Computed values

## Pb5CdSe3Te3 (Pmm2, no. 25), neutral Te vacancy (V_Te) (site 3 of 3), 24-atom cell, μ_i = μ_i(pure element)
SevenNet-0 (machine-learned potential) results
defect formation energy: 1.01 eV

## PtPd9Zn2 (P4/mmm, no. 123)
HSE results
near-Fermi-level density of states (DOS, window half-width ≈ 0.4 eV): 0.766 states/eV per atom

## ordered ZnS0.25Se0.75 (P3m1, no. 156), (11-20) slab, d_slab = 5.9 Å
HSE results
computed lowest direct bandgap: 3.391 eV

## BiTeS2O (P4/nmm, no. 129), neutral O vacancy (V_O), 40-atom supercell
HSE results
near-Fermi-level density of states (DOS, window half-width ≈ 0.4 eV): 0.151 states/eV per atom